Computed values

Task: estimate the HSE06 result for an O atom (bonded to 2 Si at 1.62 to 1.66 Å with an angle of 145°; 3.4 Å from the defect's centre; 0.5 Å into the amorphous SiO2 from the interface) at a Si dangling bond (backed by three Si, a centre of the Pb family) (charge 0; spin moment 1 μB; 1.0 Å into the Si from the interface) in a stack of nitrided SiO2 on Si(110) (remark: one small model of the interface).
Answer: ground-state intrinsic atomic orbital (IAO) charge on the oxygen atom -0.89 e